First-principles data

* MoS3SeTe2W2 [Cm, No. 8]: r2SCAN+D3(BJ) enthalpy of formation -0.65 eV per atom